First-principles data

Within r²SCAN+DMFT at 600 K with a fixed double counting, paramagnetic, Mn₃As (#63) (double counting: fixed, kelvin: 600) is found to have a DMFT gap in the paramagnetic phase of 0.0 eV, a largest persistent on-site moment along one axis in the paramagnetic DMFT solution of 3.67 Bohr magnetons and a largest instantaneous local magnetic moment along one axis from DMFT of 3.80 Bohr magnetons. Within r²SCAN+DMFT at 600 K, paramagnetic, MnGa2O4 (Fd-3m) (double counting: following, kelvin: 600) is found to have a DMFT gap in the paramagnetic phase of 3.2 eV, a largest persistent on-site moment along one axis in the paramagnetic DMFT solution of 4.83 Bohr magnetons and a largest instantaneous local magnetic moment along one axis from DMFT of 4.84 Bohr magnetons. Within r²SCAN+DMFT at 1000 K with a fixed double counting, paramagnetic, MnNi2 (I41/amd) (double counting: fixed, kelvin: 1000) is found to have a DMFT gap in the paramagnetic phase of 0.0 eV, a largest persistent on-site moment along one axis in the paramagnetic DMFT solution of 3.36 Bohr magnetons and a largest instantaneous local magnetic moment along one axis from DMFT of 3.56 Bohr magnetons. Co13Ir2 (P-1) (double counting: fixed, kelvin: 300) was studied in r²SCAN+DMFT at 300 K with a fixed double counting, paramagnetic, where its DMFT gap in the paramagnetic phase equals 0.0 eV.